Simulation summary

[DFT-HSE06] IrPd5 (11-20) surface [P-6m2, #187], 4.1 Å thin film: near-Fermi-level density of states (DOS, window half-width ≈ 0.2 eV) = 0.849 states/eV per atom
[DFT-PBEsol] NiCuTe, (001) film, about 12 Å thick (on the ordered crystal's own axes), with Fe for the outermost Cu: near-Fermi-level density of states (DOS, window half-width ≈ 0.2 eV) = 0.680 states/eV per atom, spin polarization around the Fermi energy = -24.94 %, maximum site-projected spin moment = 2.875 Bohr magnetons
[DFT-PBEsol] Mo2RhNi [Pmmm, #47]: near-Fermi-level density of states (DOS, window half-width ≈ 0.2 eV) = 0.783 states/eV per atom, Fermi-surface average of v_F = 3.502 10⁵ m/s, Hill-averaged shear modulus G_H = 130.6 GPa, Hill Young's modulus E_H = 339.0 GPa, ν_VRH = 0.298, speed of sound (longitudinal, polycrystalline) = 6.466 km/s
[r2SCAN+SOC] TiPd4Al3 [R-3m], (11-20) surface, 4.3 Å film: near-Fermi-level density of states (DOS, window half-width ≈ 0.2 eV) = 0.689 states/eV per atom
[DFT-PBEsol] Pt4Pd5Zn [Pmmm, #47]: near-Fermi-level density of states (DOS, window half-width ≈ 0.2 eV) = 1.435 states/eV per atom, Hill-averaged shear modulus G_H = 60.82 GPa, Hill Young's modulus E_H = 167.7 GPa, ν_VRH = 0.378, speed of sound (longitudinal, polycrystalline) = 4.449 km/s, transverse acoustic velocity v_T in polycrystalline form = 1.969 km/s
[HSE12] Y6MnSn2, (10-10) film, about 14 Å thick (on the ordered crystal's own axes): near-Fermi-level density of states (DOS, window half-width ≈ 0.2 eV) = 0.318 states/eV per atom, maximum site-projected spin moment = 4.191 Bohr magnetons
[DFT-HSE06] Sc4ZrN5 [Immm, #71]: near-Fermi-level density of states (DOS, window half-width ≈ 0.2 eV) = 0.122 states/eV per atom
[DFT-HSE06] TiAu2Zn2 (0 0 1) surface [Cmcm, #63], 6.5 Å thin film: near-Fermi-level density of states (DOS, window half-width ≈ 0.2 eV) = 0.381 states/eV per atom
[HISS] PdNiAu6 [I4/mmm], (100) surface, 8.1 Å film (remark: doubtful): near-Fermi-level density of states (DOS, window half-width ≈ 0.2 eV) = 0.205 states/eV per atom
[DFT-r2SCAN] Ti3Se2 [I4/mmm, #139], sheet, 2 ML: near-Fermi-level density of states (DOS, window half-width ≈ 0.2 eV) = 0.418 states/eV per atom
[DFT-r2SCAN] La2Ni2Ga (0 1 0) surface [C2/c, #15], 8.2 Å thin film: near-Fermi-level density of states (DOS, window half-width ≈ 0.2 eV) = 0.749 states/eV per atom
[DFT-HSE06] Ti3N (10-10) surface [R-3c, #167], 7.3 Å thin film: near-Fermi-level density of states (DOS, window half-width ≈ 0.2 eV) = 0.465 states/eV per atom
[TM] Au2Sb (0001) surface [P63/mmc, #194], 12.8 Å thin film: near-Fermi-level density of states (DOS, window half-width ≈ 0.2 eV) = 0.414 states/eV per atom
[GAM] Cu3Ge [Pm-3m], (311) surface, 4.4 Å film: near-Fermi-level density of states (DOS, window half-width ≈ 0.2 eV) = 0.242 states/eV per atom
[DFT-PBEsol] Hf4SiP (1 0 1) surface [P4/mcc, #124], 10.1 Å thin film: near-Fermi-level density of states (DOS, window half-width ≈ 0.2 eV) = 0.604 states/eV per atom
[DFT-r2SCAN] CaAuInGa (1 0 0) surface [C2/m, #12], 15.6 Å thin film: near-Fermi-level density of states (DOS, window half-width ≈ 0.2 eV) = 0.329 states/eV per atom
[vdW-DF3-opt2] Ti2Pt3 [Cmcm], (010) surface, 9.5 Å film: near-Fermi-level density of states (DOS, window half-width ≈ 0.2 eV) = 0.773 states/eV per atom
[DFT-HSE06] W2Mo (1 1 0) surface [I4/mmm, #139], 11.1 Å thin film: near-Fermi-level density of states (DOS, window half-width ≈ 0.2 eV) = 0.562 states/eV per atom
[DFT-HSE06] Zr2TaFe [P4mm], (110) surface, 6.6 Å film: near-Fermi-level density of states (DOS, window half-width ≈ 0.2 eV) = 0.568 states/eV per atom, spin polarization around the Fermi energy = 1.51 %, maximum site-projected spin moment = 2.727 Bohr magnetons
[HISS] YIr2P2 (1 0 0) surface [P4/nmm, #129], 4.1 Å thin film: near-Fermi-level density of states (DOS, window half-width ≈ 0.2 eV) = 0.439 states/eV per atom
[MGGAC] Ti4IrCu (1 1 0) surface [P4/mmm, #123], 6.4 Å thin film: near-Fermi-level density of states (DOS, window half-width ≈ 0.2 eV) = 1.081 states/eV per atom
[HISS] Au2InSn [R3m], (11-20) surface, 5.9 Å film (remark: doubtful): near-Fermi-level density of states (DOS, window half-width ≈ 0.2 eV) = 0.299 states/eV per atom
[r2SCAN+SOC] HfNb2WN4 [P-6m2], (11-20) surface, 4.5 Å film: near-Fermi-level density of states (DOS, window half-width ≈ 0.2 eV) = 0.365 states/eV per atom
[optB86b-vdW] Co2AgAl4 [R-3m, #166]: near-Fermi-level density of states (DOS, window half-width ≈ 0.2 eV) = 0.558 states/eV per atom, spin polarization around the Fermi energy = -25.82 %, maximum site-projected spin moment = 0.584 Bohr magnetons